DFT results

crystal & space group & system & theory & remark & heat of formation [eV atom⁻¹] \\
\hline
monoclinic Al₂InB₃Sb₆ & Cm & - & WC & doubtful: it includes the strain energy of another functional's geometry & 0.34 \\
Bi2Sb4Se3Te6 & C2/m & sheet, 1 layer & PBE+D3(BJ) & - & -0.14 \\